DFT results

## orthorhombic Al₂STe₂ (No. 44)
PBEsol results
bulk modulus B0: 25 GPa

## tetragonal Fe₃CrTa₄ (No. 139), I4/mmm order with 50% unlike pairs
MS1 results
remark: doubtful: it includes the strain energy of another functional's geometry
ΔEf: -0.18 eV/atom

## monoclinic GeSi₃O₈ (No. 10)
r2SCAN results
ρ: 4.825 g/cc
avg. NN distance rNN: 1.786 Å
unit-cell edge length a: 4.236 Å
length of lattice vector b: 2.724 Å
length of lattice vector c: 8.495 Å
lattice angle β of the conventional cell: 90.25 °

## tetragonal ytterbium tantalate (YbTaO₄) (No. 141)
DD-r2SCANH results
remark: 4f levels left out
computed energy gap: 7.10 eV